Within LAK on r2SCAN geometries, an O atom (bonded to 1 In, 1 Ga and 2 Zn; to 1 In, 1 Ga and 1 Zn without the defect; 3.53 Å from the defect) at an O vacancy (charge 0; the missing O was bonded to 2 In and 1 Ga; nearest metals In at 1.9 Å, In at 1.9 Å, Ga at 3.0 Å, In at 3.1 Å and Ga at 3.5 Å) in amorphous-phase InGaZnO4 (remark: such values missed their lab check; a learned potential made the glass) is found to have a nuclear quadrupole coupling constant C_Q of ¹⁷O of 3.37 MHz. An O atom (bonded to 2 Ga and 1 Zn; 2.99 Å from the defect) at an O vacancy holding one H (charge +1; as H on metal; the missing O was bonded to 2 In and 2 Zn; nearest metals Zn at 1.8 Å, In at 2.1 Å, In at 2.5 Å, Zn at 2.6 Å and In at 3.1 Å) in a-In–Ga–Zn–O with cation ratio In:Ga:Zn = 3:1:2 was studied in r²SCAN (remark: such values missed their lab check; a learned potential made the glass), where its nuclear quadrupole coupling constant C_Q of ¹⁷O equals 5.34 MHz and its asymmetry η_Q of the quadrupole coupling tensor equals 0.15. Within r²SCAN, an O atom (neighbours Ga at 1.83 Å (which has 4 O), Zn at 1.92 Å (4 O), In at 2.17 Å (5 O), In at 2.63 Å (6 O); 2.9 Å from the defect) at an O vacancy (charge +2; the missing O was bonded to 2 In and 1 Ga; nearest metals In at 2.3 Å, Ga at 2.4 Å, In at 2.4 Å, In at 2.7 Å and Ga at 3.5 Å) in a-In–Ga–Zn–O with cation ratio In:Ga:Zn = 2:1:1 (remark: such values missed their lab check; a learned potential made the glass; includes a lasting rearrangement of the glass) is found to have a nuclear quadrupole coupling constant C_Q of ¹⁷O of 4.31 MHz and an asymmetry η_Q of the quadrupole coupling tensor of 0.30. Within LAK on r2SCAN geometries, an O atom (bonded to 4 In at 2.07 to 2.28 Å) in non-crystalline In-Ga oxide of metal composition In:Ga = 2:1 (melt-quench model no. 2, without defects) (remark: such values missed their lab check; a learned potential made the glass) is found to have a nuclear quadrupole coupling constant C_Q of ¹⁷O of -1.57 MHz.